formula & space group & case & theory & remark & enthalpy with the P63/m phase taken as zero [meV/atom] \\
\hline
willemite-II Si$_{3}$N$_{4}$ & I$\bar{4}$3d & pressurized to 15 GPa & r²SCAN & - & 24.27 \\
Sn$_{3}$Sb$_{4}$ & I$\bar{4}$3d & pressurized to 3 GPa & LDA & doubtful: it includes the strain energy of another functional's geometry & -29.65 \\